* adsorbate-free (111) surface of CoSi2 with Si/Co/Si as its top three atomic layers, O atom (bonded to Mo, and to Si of the surface) of intact adsorbed MoOCl4, coverage 0.91 per nm²: PBEsol ΔSCF on r2SCAN+rVV10 geometries (remark: not checked against measurements; partly dissociated, with a bond stretched by over 18%; at best metastable, as a reacted form is lower) core-level O 1s binding-energy shift (relative to O bonded to Mo in gaseous MoOCl4, after adding the adsorbate-free surface's work function) -3.72 eV
* zircon-type hafnium silicate, interstitial H complexed with a F-on-O substitution, charge -1, spin 1/2, about C1 symmetry, nucleus: O with 1 Si at 1.67 Å and 2 Hf at 2.09 to 2.14 Å, 4.73 Å from the atom with the most spin: r2SCAN on HSE06 geometries (remark: this charge is never the stable one; in a test radical the isotropic part was over 25% off the all-electron value) isotropic ¹⁷O hyperfine coupling a -9.15 MHz, axial ¹⁷O hyperfine coupling b (A∥ = a + 2b) -0.98 MHz